Simulation summary

Co on W's site in free-standing monolayer 2H-WSe2 was studied in r2SCAN+rVV10 (remark: a lower bound, as the guest's own compounds aren't counted; not checked against measurements), where its uncharged-defect formation energy (W-rich, μ_Co from bulk hcp Co) equals 3.15 eV and its uncharged-defect formation energy (Se-rich, μ_Co from bulk hcp Co) equals 1.53 eV.